DFT results

Task: estimate the vdW-DF2 result for neutral interstitial oxygen (O(i)) in tetragonal PtFeHf4 (space group P4/mcc, no. 124) (24-atom cell).
Answer: mean density of states in a window of roughly ±0.4 eV centred on E_F 0.975 states/eV per atom

Q: What does HSE03 give for the neutral gallium self-interstitial (Ga(i)) in tetragonal Al4Ga3Ba2Ge (space group P-4m2, no. 115) (40-atom cell)?
A: The mean density of states in a window of roughly ±0.4 eV centred on E_F is 0.257 states/eV per atom.